Computed values

InGaZnO₄ quenched into the amorphous state at 3 K ps⁻¹, Zn atom (bonded to 5 O at 1.97 to 2.12 Å), quenched, defect-free, sample ID 1
functional: LAK on r²SCAN geometries
remark: such values missed their lab check; a learned potential made the glass
⁶⁷Zn NMR quadrupolar coupling parameter C_Q: 18.9 MHz